Computed values

When the H–Si–Si–Cl surface dimer under +1% strain is calculated with Quantum ESPRESSO (PBE, equivalent core), the Si 2p shift of the left atom is 0.14 eV.